First-principles data

[HSEsol] CuSO4, 2D slab: calculated gap between the highest occupied and lowest unoccupied levels = 3.368 eV, max. atomic spin moment ms = 0.739 μB
[r2SCAN+SOC] tetragonal hafnium titanium indium nitride Hf2TiInN (P4/mmm): calculated gap between the highest occupied and lowest unoccupied levels = 0.000 eV
[DFT (LDA)] tetragonal manganese gallium sulfide MnGa2S4 (I-4), Sn-for-Ga substitution (Sn_{Ga}) (site 1 of 2), substituted fraction x = 1/10: calculated gap between the highest occupied and lowest unoccupied levels = 0.381 eV
[SG4] YSc2Al3N6 (P-3m1): calculated gap between the highest occupied and lowest unoccupied levels = 0.000 eV
[DFT-HSE06] tetragonal scandium gallium aluminum nitride ScGa3Al2N6 (P-4m2), Zn-for-Ga substitution (Zn_{Ga}) (site 1 of 2), substituted fraction x = 1/12: calculated gap between the highest occupied and lowest unoccupied levels = 0.000 eV, max. atomic spin moment ms = 0.206 μB
[GFN1-xTB (tight binding)] hexagonal-diamond Ge (P63/mmc), Li substituting for Ge, 1.39% Li: calculated gap between the highest occupied and lowest unoccupied levels = 0.000 eV
[DFT-HSE06] monoclinic Hg2Ge2PAs3 (C2), S-for-As substitution (S_{As}) (site 2 of 2), with 8.33% sulfur: calculated gap between the highest occupied and lowest unoccupied levels = 0.000 eV
[r2SCAN+rVV10] monoclinic Ge2BiSb3Te8 (Cm), Hg-for-Sb substitution (Hg_{Sb}) (site 2 of 3), substituted fraction x = 1/9: calculated gap between the highest occupied and lowest unoccupied levels = 0.000 eV